First-principles data

Task: estimate the RPBE result for 5-atom Al cluster on the TiN(111) surface terminated with a monolayer of NH substituting for the next N layer (adsorbed without reacting with the surface) (remark: the same calculation in r2SCAN+rVV10 missed its lab check; an idealized termination).
Answer: energy of the heaped or upright form less the flat-lying form -1.74 eV

Q: What does r2SCAN+rVV10 give for a 2-atom Pt cluster on bare MgO(100) (unreacted with the surface) (remark: this method missed its lab check)?
A: The energy of the heaped or upright form less the flat-lying form is -0.01 eV.

Q: What does rev-vdW-DF2 give for Cu5 cluster adsorbed on clean alpha-Al2O3(0001) (adsorbed without reacting with the surface) (remark: the same calculation in r2SCAN+rVV10 missed its lab check; the flat form isn't level)?
A: The energy of the heaped or upright form less the flat-lying form is 0.31 eV.

Task: estimate the r2SCAN+rVV10 result for a 4-atom Cu cluster on Si(100)-(2×1), with one H on each dimer atom (unreacted with the surface) (remark: this method missed its lab check; an atom lies within the surface; rests on an intact structure that is metastable against reacting with the surface; the flat form isn't level).
Answer: energy of the heaped or upright form less the flat-lying form 0.18 eV

Q: What does PBEsol give for a cluster of 6 Al atoms on a WSe2 monolayer (adsorbed without reacting with the surface) (remark: the same calculation in r2SCAN+rVV10 missed its lab check; the flat form isn't level)?
A: The energy of the heaped or upright form less the flat-lying form is -1.01 eV.

Task: estimate the HSE06+D3(BJ)//r2SCAN+rVV10 result for a 4-atom Ta cluster on monolayer h-BN (unreacted with the surface) (remark: the same calculation in r2SCAN+rVV10 missed its lab check).
Answer: energy of the heaped or upright form less the flat-lying form 0.09 eV

Task: estimate the r2SCAN+rVV10 result for Nb5/Ru(0001) (adsorbed without reacting with the surface) (remark: this method missed its lab check).
Answer: energy of the heaped or upright form less the flat-lying form 1.70 eV

Task: estimate the PBEsol result for a 6-atom In cluster on graphene (unreacted with the surface) (remark: the same calculation in r2SCAN+rVV10 missed its lab check).
Answer: energy of the heaped or upright form less the flat-lying form -0.39 eV

Q: What does r2SCAN+rVV10 give for a 6-atom Ni cluster on α-cristobalite SiO2(101) at 4.9 F nm⁻² (adsorbed without reacting with the surface) (remark: this method missed its lab check; rests on an intact structure that is metastable against reacting with the surface; the flat form isn't level)?
A: The energy of the heaped or upright form less the flat-lying form is -1.43 eV.

Task: estimate the rev-vdW-DF2 result for Ru_6 cluster on the clean AlN(10-10) surface (adsorbed without reacting with the surface) (remark: the same calculation in r2SCAN+rVV10 missed its lab check; a larger cell may hold a lower, longer shape; the program warned about an electronic state; the flat form isn't level).
Answer: energy of the heaped or upright form less the flat-lying form 0.39 eV

Task: estimate the RPBE result for a 4-atom Co cluster on Cu(111) (unreacted with the surface) (remark: the same calculation in r2SCAN+rVV10 missed its lab check).
Answer: energy of the heaped or upright form less the flat-lying form 0.36 eV

Task: estimate the RPBE result for Cu_3 cluster on the clean RuO2(110) surface (adsorbed without reacting with the surface) (remark: the same calculation in r2SCAN+rVV10 missed its lab check; the slab's magnetism may be an artefact).
Answer: energy of the heaped or upright form less the flat-lying form -0.16 eV

Task: estimate the r2SCAN+rVV10 result for Mo_4 cluster on the clean TaC(100) surface (adsorbed without reacting with the surface) (remark: this method missed its lab check).
Answer: energy of the heaped or upright form less the flat-lying form 2.97 eV

Q: What does PBEsol give for a cluster of 2 Mn atoms on a WS2 monolayer (adsorbed without reacting with the surface) (remark: the same calculation in r2SCAN+rVV10 missed its lab check; rests on an intact structure that is metastable against reacting with the surface; the heaped form may be barely stable, or a saddle; its magnetic state differs between methods)?
A: The energy of the heaped or upright form less the flat-lying form is 0.67 eV.

Task: estimate the r2SCAN+rVV10 result for a cluster of 2 Co atoms on a single layer of 1T-HfS2 (adsorbed without reacting with the surface) (remark: this method missed its lab check; rests on an intact structure that is metastable against reacting with the surface).
Answer: energy of the heaped or upright form less the flat-lying form 1.44 eV

Task: estimate the RPBE result for W6/Ti(0001) (adsorbed without reacting with the surface) (remark: the same calculation in r2SCAN+rVV10 missed its lab check; rests on an intact structure that is metastable against reacting with the surface; the slab's magnetism may be an artefact).
Answer: energy of the heaped or upright form less the flat-lying form 0.40 eV

Q: What does r2SCAN+rVV10 give for Sb_4 cluster adsorbed on a freestanding MoS2 monolayer with a top-side S vacancy concentration of 1/16 (adsorbed without reacting with the surface) (remark: this method missed its lab check; the flat form isn't level)?
A: The energy of the heaped or upright form less the flat-lying form is -2.25 eV.

Task: estimate the r2SCAN+rVV10 result for a cluster of 2 Cu atoms on a MoTe2 monolayer (adsorbed without reacting with the surface) (remark: this method missed its lab check).
Answer: energy of the heaped or upright form less the flat-lying form 0.09 eV

Task: estimate the PBEsol result for Cu5/W(110) (adsorbed without reacting with the surface) (remark: the same calculation in r2SCAN+rVV10 missed its lab check).
Answer: energy of the heaped or upright form less the flat-lying form 0.98 eV

Task: estimate the r2SCAN+rVV10 result for Cu3/Al(111) (adsorbed without reacting with the surface) (remark: this method missed its lab check).
Answer: energy of the heaped or upright form less the flat-lying form 1.32 eV

Task: estimate the HSE06+D3(BJ)//r2SCAN+rVV10 result for Au_4/Ge(100)-p(2×2), clean, asymmetric dimers (adsorbed without reacting with the surface) (remark: the same calculation in r2SCAN+rVV10 missed its lab check; rests on an intact structure that is metastable against reacting with the surface; the flat form isn't level).
Answer: energy of the heaped or upright form less the flat-lying form 0.59 eV

Q: What does r2SCAN+rVV10 give for Cu_6 cluster on the clean Ta-terminated θ-TaN(0001) surface (adsorbed without reacting with the surface) (remark: this method missed its lab check; a larger cell may hold a lower, longer shape; the program warned about an electronic state; the slab's magnetism may be an artefact)?
A: The energy of the heaped or upright form less the flat-lying form is 1.47 eV.

Q: What does RPBE give for Pt5/Co(0001) (adsorbed without reacting with the surface) (remark: the same calculation in r2SCAN+rVV10 missed its lab check; a larger cell may hold a lower, longer shape)?
A: The energy of the heaped or upright form less the flat-lying form is 1.07 eV.

Task: estimate the r2SCAN+rVV10 result for Ir_3 cluster on the clean RuAl(110) surface (adsorbed without reacting with the surface) (remark: this method missed its lab check; the program warned about an electronic state; the slab's magnetism may be an artefact).
Answer: energy of the heaped or upright form less the flat-lying form 1.66 eV

Q: What does rev-vdW-DF2 give for Rh_3 on β-Si3N4(10-10) (4.5 NH2 nm⁻² and 4.5 NH nm⁻²) (adsorbed without reacting with the surface) (remark: the same calculation in r2SCAN+rVV10 missed its lab check; may include a change of the surface itself; the flat form isn't level)?
A: The energy of the heaped or upright form less the flat-lying form is 0.03 eV.

Q: What does r2SCAN+rVV10 give for Ir_5 on clean β-Mo2N(001) (adsorbed without reacting with the surface) (remark: this method missed its lab check; rests on an intact structure that is metastable against reacting with the surface; the slab's magnetism may be an artefact)?
A: The energy of the heaped or upright form less the flat-lying form is 0.33 eV.

Task: estimate the HSE06+D3(BJ)//r2SCAN+rVV10 result for Cu_2 cluster on the clean GaAs(110) surface (adsorbed without reacting with the surface) (remark: the same calculation in r2SCAN+rVV10 missed its lab check; an atom lies within the surface).
Answer: energy of the heaped or upright form less the flat-lying form 1.03 eV

Q: What does PBEsol give for a 5-atom Ir nanocluster on a bare rutile TiO2(110) support (adsorbed without reacting with the surface) (remark: the same calculation in r2SCAN+rVV10 missed its lab check; depends on the slab's thickness)?
A: The energy of the heaped or upright form less the flat-lying form is -1.38 eV.

Q: What does HSE06+D3(BJ)//r2SCAN+rVV10 give for a 4-atom Ru cluster on bare monoclinic HfO2(-111) (unreacted with the surface) (remark: the same calculation in r2SCAN+rVV10 missed its lab check; the program warned about an electronic state)?
A: The energy of the heaped or upright form less the flat-lying form is 0.39 eV.